With r2SCAN+rVV10, we obtain for the (0001) face of La6SbBr8 (space group R-3, #148) a WF of 3.8 eV.
With r2SCAN+U, we obtain for a V_W⁰ center in trirutile Cr2WO6 a total magnetic moment change ΔM upon vacancy formation of 0.00 Bohr magnetons.
Calculations on YMgZn17 (space group R3m) with r2SCAN+rVV10 yield a B0 of 91 GPa.
With r2SCAN+rVV10, we obtain for Cs4CaBr6 (space group R-3c) a computed band-gap energy of 4.9 eV.